{"formula": "epsilon-Ag3Sn", "case": "+2% biaxial strain in the (100) plane", "xc": "PBEsol", "remark": "doubtful", "density of states within about 0.2 eV of the Fermi energy [states/eV per atom]": 0.284, "strain energy per atom [meV atom⁻¹]": 5.336}
{"formula": "CsFeSb", "sg": "P4/nmm", "xc": "PBEsol", "density of states within about 0.2 eV of the Fermi energy [states/eV per atom]": 1.180, "highest spin moment of any atom [Bohr magnetons]": 2.166}
{"formula": "FeAuSb4", "sg": "P2/m", "case": "+1.5% biaxial strain in the (001) plane", "xc": "WC", "density of states within about 0.2 eV of the Fermi energy [states/eV per atom]": 0.606, "strain energy per atom [meV atom⁻¹]": 5.676, "average of the two in-plane principal stresses (tension taken as positive) [GPa]": 2.509}
{"formula": "V2NbCu3", "sg": "P4/mmm", "case": "on the lattice of V2NbIr3", "xc": "HSE06", "density of states within about 0.2 eV of the Fermi energy [states/eV per atom]": 0.792, "Voigt–Reuss–Hill shear modulus [GPa]": 39.95, "Young's modulus (Voigt–Reuss–Hill average) [GPa]": 108.7, "C11 [GPa]": 172.7, "C12 [GPa]": 84.82, "C13 [GPa]": 125.8}